{"compound": "(1 0 0) Ca2HfO4 surface", "space_group": "Pbam", "system": "5.7 Å thick film", "method": "vdW-DF-C09", "calculated lowest direct bandgap [eV]": 2.053}
{"compound": "HfZr2MoC4", "space_group": "R3m", "method": "MACE-MPA-0 (machine-learned potential)", "ΔE_f [eV/atom]": -0.67}
{"compound": "ordered Sc2Mg0.5Zn0.5Ga", "space_group": "P4/mmm", "method": "DFT-r2SCAN", "volumetric mass density [g/cm3]": 4.385, "average distance from each atom to its closest neighbor [Å]": 2.910, "average nearest-neighbor distance around Zn (CN = 8) [Å]": 2.889, "average nearest-neighbor distance around Mg (CN = 8) [Å]": 2.972}
{"compound": "PtS2 (platinum disulphide)", "space_group": "P63mc", "method": "r²SCAN+D3(BJ)", "median of the optical transition energies [eV]": 3.077}
{"compound": "ordered CaCu2Si0.5Ge0.5", "space_group": "P-3m1", "system": "Pd_Cu defect (next to 3 Cu and 3 Si), substitution level 1/16", "method": "OFR2", "remark": "doubtful: it includes the strain energy of another functional's geometry", "substitution energy E_sub [eV]": -0.84}
{"compound": "NiAu2In", "space_group": "I4/mmm", "method": "SevenNet-l3i5 (machine-learned potential)", "remark": "without LO-TO splitting", "highest optical phonon frequency at Γ [cm-1]": 164}
{"compound": "Y3Ag3Si2Ge", "space_group": "P31m", "system": "As substituting for Si, 1 in 6", "method": "SCAN+rVV10", "density of states N(E) averaged over approximately E_F ± 0.4 eV [states/eV per atom]": 0.194}
{"compound": "ordered Ta0.5Nb0.5PtSi", "space_group": "Pmn21", "method": "DFT-r2SCAN", "ΔE_f [eV/atom]": -0.81}
{"compound": "NaAlI4", "space_group": "I-4", "system": "(100) surface, 7.1 Å film", "method": "HISS+SOC", "calculated lowest direct bandgap [eV]": 5.439}
{"compound": "AuAg", "space_group": "P-3m1", "method": "DFT-HSE06", "calculated bandgap [eV]": 0.00}
{"compound": "CoPtNi3Al3", "space_group": "P4mm", "system": "neutral Co vacancy, 32-atom cell, from the pure elements", "method": "DFT-r2SCAN", "defect formation enthalpy ΔH_f [eV]": 1.16}
{"compound": "V6MoAl", "space_group": "Pm-3", "system": "Mo_V^0 defect, 32-atom cell, μ_i = μ_i(pure element)", "method": "DFT-PBEsol", "defect formation enthalpy ΔH_f [eV]": -0.12}